compound & space group & system & method & formation energy per atom [eV per atom] & measured \\
\hline
TiRe4OsN2 & P-3m1 & - & r2SCAN meta-GGA & -0.5 & - \\
alpha-uranium tetrafluoride oxide & - & - & r²SCAN+rVV10 & -3.5 & UOF4 (phase not stated): formation enthalpy = -1924.6 kJ/mol (298.15 K) \\
NdLuO$_{2}$Se & Pnnm, No. 58 & - & r2SCAN meta-GGA & -3.3 & - \\
MgPtIn & Pnma, No. 62 & - & r2SCAN meta-GGA & -0.7 & - \\
Tl$_{3}$SeBr & Pnma, No. 62 & - & HSE06+D3 & -0.6 & - \\
Pt$_{5}$AgP & P4/mmm, No. 123 & - & r2SCAN meta-GGA & -0.2 & - \\
SrBi$_{2}$O$_{6}$ & P$\bar{3}$1m, No. 162 & - & r2SCAN meta-GGA & -1.5 & - \\
scandium orthoaluminate & R3c, No. 161 & - & r²SCAN+rVV10 & -3.6 & - \\
Rb$_{4}$Au$_{7}$Sn$_{2}$ & R$\bar{3}$m, No. 166 & - & DFT (PBE) & -0.4 & - \\
ZrMoRu$_{2}$As$_{2}$ & P2$_{1}$/m, No. 11 & - & DFT (PBEsol) & -0.6 & - \\
SbO(PO$_{4}$) & C2/c, No. 15 & - & r2SCAN meta-GGA & -1.9 & - \\
copper chromium disulfide & R3m, No. 160 & - & r2SCAN meta-GGA & -0.8 & - \\
ZrOs$_{2}$ & Fd$\bar{3}$m, No. 227 & spin polarisation off & r2SCAN meta-GGA & -0.4 & - \\
GaRhF6 & R-3 & - & HSE06 hybrid DFT & -2.3 & - \\
PbTaS$_{2}$ & P6$_{3}$/mmc, No. 194 & - & r2SCAN meta-GGA & -1.0 & - \\
ZrCuSi$_{2}$ & Imm2, No. 44 & spin polarisation off & r2SCAN meta-GGA & -0.5 & - \\
Rh3Si2Te4 & Pbca & - & r²SCAN+rVV10 & -0.4 & - \\
AcRhSb & P$\bar{6}$m2, No. 187 & spin polarisation off & r2SCAN meta-GGA & -1.0 & - \\
SrGaSiH & P3m1, No. 156 & - & r2SCAN meta-GGA & -0.5 & - \\
BaPb$_{3}$ZnF$_{10}$ & Cm, No. 8 & - & r2SCAN meta-GGA & -2.9 & - \\
Ba$_{3}$P$_{2}$H$_{2}$ & P3m1, No. 156 & - & r²SCAN+rVV10 & -0.9 & - \\
Y4Co2Ni2Sn & Immm & - & r2SCAN meta-GGA & -0.3 & - \\
SrAl$_{2}$GeO$_{6}$ & P$\bar{1}$, No. 2 & - & DFT (PBEsol) & -2.7 & - \\
Ca$_{2}$SnS$_{4}$ & Cmmm, No. 65 & - & r2SCAN meta-GGA & -1.6 & - \\